Computed values

- RbK2AsCl6 in R3: hybrid DFT (HSE06) theoretical E_g (direct) 4.59 eV, theoretical band gap with SOC 4.48 eV
- Cu3SbS3 in P212121: hybrid DFT (HSE06) theoretical E_g (direct) 2.19 eV, theoretical band gap with SOC 1.94 eV, theoretical direct gap E_g,dir with spin-orbit coupling included 2.09 eV; vs expt.: Cu3SbS3 (I-43m): band gap 1.0 eV (approximate); Cu3SbS3 (phase not stated): band gap 1.83 eV (approximate value)
- cesium bismuth iron chloride (CsBiFeCl6) in C2, No. 5: hybrid DFT (HSE06) theoretical E_g (direct) 3.81 eV, theoretical band gap with SOC 3.10 eV
- barium copper magnesium fluoride (Ba2Cu3MgF14) in P-1, No. 2: hybrid DFT (HSE06) theoretical E_g (direct) 1.95 eV
- rubidium uranium plutonium oxide (RbUPuO6) in C2/m, No. 12: hybrid DFT (HSE06) theoretical E_g (direct) 2.58 eV
- lithium scandium uranium selenide (Li3ScU2Se6) in C2/m, No. 12: hybrid DFT (HSE06) theoretical E_g (direct) 0.66 eV
- europium ruthenium oxide (EuRuO4) in Pbcn, No. 60: hybrid DFT (HSE06) theoretical E_g (direct) 2.52 eV
- barium yttrium silver sulfide (BaYAgS3) in Cmcm, No. 63: DFT (r2SCAN) theoretical E_g (direct) 2.24 eV
- Sr2YCu2GaO7 in Ima2: hybrid DFT (HSE06) theoretical E_g (direct) 3.49 eV
- EuNpN3 in Imma: hybrid DFT (HSE06) theoretical E_g (direct) 0.47 eV
- potassium cerium uranium selenide (K2CeU2Se6) in C2/m, No. 12: hybrid DFT (HSE06) theoretical E_g (direct) 0.45 eV
- yttrium copper sulfide (Y2CuS4) in P21/c, No. 14: hybrid DFT (HSE06) theoretical E_g (direct) 2.76 eV, theoretical band gap with SOC 2.68 eV